Calculated properties

DFT (r2SCAN) predicts that GaBS3 (R-3c) has a calculated band gap of 0.23 eV. DFT (r2SCAN) predicts that ordered ZrIrSb₀.₅As₀.₅ (P4̄m2) has a density of 10.48 g/cm³, an energy above competing phases of 21 meV/atom and a cohesive energy of 6.24 eV/atom. DFT (r2SCAN) predicts that Mn3Co3Si2 (Pn-3m) has a density of 7.50 g/cm³, an energy above competing phases of 42 meV/atom, a cohesive energy of 4.55 eV/atom and a states at Fermi level of 0.51 per eV per atom. DFT (r2SCAN) gives beta-LiUO₂(AsO₄) an energy of formation of -2.41 eV/atom. DFT (r2SCAN) predicts that the Ta₂ReSi (101) surface (P4₂/nbc) has a work function of 4.35 eV. r2SCAN+U gives Mn₄O₅(OH)₃ (P1) an energy of formation of -1.69 eV/atom. r2SCAN+rVV10 predicts that MoNi₂ZnP₃ (Pm) has an energy of formation of -0.47 eV/atom. r2SCAN+U gives CsOs₃W₂O₁₄ (R3̄m) (remark: the magnetic order is undecided) a largest atomic moment of 0.64 μB, a magnetisation of 0.00 T and a size of the spin polarisation at Fermi level of 24 %.